compound & space group & method & remark & result \\
\hline
La$_2$ZnSnS$_5$ & Cmc2$_1$, #36 & HSE06 + spin-orbit coupling & - & intrinsic charge-carrier density (n$_i$, 600 K) 2.4e+15 cm^-3; intrinsic charge-carrier density (n$_i$, 900 K) 1.7e+17 cm^-3 \\
BaCuAs & P-6m2 & r2SCAN + spin-orbit coupling & The undoped crystal's own electrons and holes change the coefficient by 10 μV/K or more up to 10¹⁸ per cm³ at 300 K, up to 10¹⁹ at 600 K and up to 10²⁰ at 900 K, and the second set's often at heavier doping and lower temperature too. Those values hang on the gap, and on giving electrons and holes the same relaxation time. r2SCAN usually makes a gap too narrow. HSE06 gives these bands a gap of 0.55 eV & intrinsic charge-carrier density (n$_i$, 300 K) 2.3e+18 cm^-3; intrinsic charge-carrier density (n$_i$, 600 K) 2.9e+19 cm^-3; intrinsic charge-carrier density (n$_i$, 900 K) 8.9e+19 cm^-3 \\
ordered Bi$_2$Te$_{2.5}$S$_{0.5}$ & Cm, #8 & r2SCAN + spin-orbit coupling & The undoped crystal's own electrons and holes change the coefficient by 10 μV/K or more up to 10¹⁹ per cm³ at 300 K, up to 10²⁰ at 600 K and up to 10²⁰ at 900 K, and the second set's often at heavier doping and lower temperature too. Those values, of which some even have their sign reversed, hang on the gap, and on giving electrons and holes the same relaxation time. r2SCAN usually makes a gap too narrow. HSE06 gives these bands a gap of 0.04 eV & intrinsic charge-carrier density (n$_i$, 300 K) 3e+18 cm^-3; intrinsic charge-carrier density (n$_i$, 600 K) 1.8e+19 cm^-3; intrinsic charge-carrier density (n$_i$, 900 K) 4.6e+19 cm^-3 \\
epsilon-tantalum(III) nitride & P$\bar{6}$2m, #189 & HSE06 + spin-orbit coupling & - & intrinsic charge-carrier density (n$_i$, 300 K) 1.7e+21 cm^-3; intrinsic charge-carrier density (n$_i$, 600 K) 1.7e+21 cm^-3; intrinsic charge-carrier density (n$_i$, 900 K) 1.8e+21 cm^-3 \\